DFT results

* InGaZnO4 quenched into the amorphous state at 3 K ps⁻¹, Ga atom (bonded to 5 O; 2.67 Å from the defect) at an O vacancy (charge 0; the missing O was bonded to 1 In, 1 Ga and 2 Zn; nearest metals Zn at 1.4 Å, Zn at 1.7 Å, In at 2.3 Å, Ga at 2.7 Å and Ga at 3.1 Å): r2SCAN (remark: such values missed their lab check; a learned potential made the glass; includes a lasting rearrangement of the glass) quadrupole coupling C_Q of ⁷¹Ga 15.0 MHz, field-gradient asymmetry η 0.66